Computed values

Zn(OH)2·H2O [P31c]
functional: HSE
calculated band gap: 5.08 eV

KTlGa2Te3 [C2/m]
functional: r2SCAN+rVV10
atomic volume: 33.9 Å^3/atom

HfSnO4 [Cmmm], temperature: 300, grain: 20
functional: r²SCAN
maximum directional lattice thermal conductivity at 300 K from the Boltzmann transport equation with r2SCAN: 46.50 W/mK
r2SCAN-BTE orientationally averaged lattice thermal conductivity at 300 K in the isotopically pure limit: 33.53 W/mK
Γ_4ph/Γ_total of heat-carrying phonons at 300 K (r2SCAN, BTE): 3.7 %
phonon mean-free-path at a normalised accumulated thermal conductivity of 0.5 at 300 K (Peierls–Boltzmann equation, r²SCAN): 75.2 nm
r2SCAN phonon thermal conductivity in the a direction at 300 K from Boltzmann transport theory: 25.31 W/mK
κph(300 K) parallel to b from the Peierls–Boltzmann equation at the r²SCAN level: 26.92 W/mK

NaCl-type CaSe, temperature: 300
functional: Boltzmann equation in the hybrid HSE06
average κL at 300 K (HSE06, BTE): 15.00 W/mK
lattice contribution to the thermal conductivity at 300 K, minimized over direction (Boltzmann equation, HSE06 hybrid functional): 15.00 W/mK
HSE06 Boltzmann-transport lattice thermal conductivity anisotropy (highest/lowest direction) at 300 K: 1.00
HSE06-BTE average phonon linewidth normalized by frequency at 300 K: 0.92 %
wave-like tunneling fraction of κL at 300 K from the Boltzmann transport equation with HSE06: 0.42 %